Mn2ZnS3 (space group Immm, No. 71) (+4.5% uniaxial strain along [001]) was studied in SCAN (remark: not the ground state), where its theoretical band gap equals 0.00 eV.
calomel (HgCl) was studied in PBE0@PBE, where its theoretical band gap equals 3.96 eV. When HgCl (I4/mmm) is measured, the band gap is 3.5 eV.
Within DFT-PBE, VNbO4 (space group P21/c, No. 14) (spins ferromagnetic) is found to have a theoretical band gap of 0.00 eV.
FeF2 (space group P42/mnm, No. 136) was studied in DFT-PBEsol, where its theoretical band gap equals 0.22 eV.
HfCoGa (space group P-62m, No. 189) (-3% biaxial strain in the (10-10) plane) was studied in optB88-vdW, where its theoretical band gap equals 0.00 eV.
LiCuTi4S8 (space group F-43m, No. 216) was studied in DFT-PBE, where its theoretical band gap equals 0.00 eV.
YLuO3 (space group P-3m1, No. 164) (+1% biaxial strain in the (0001) plane) was studied in DFT-PBEsol, where its theoretical band gap equals 4.15 eV.
TiNbAlC (space group P-3m1) (+2.4% uniaxial strain along [0001]) was studied in SCAN, where its theoretical band gap equals 0.00 eV.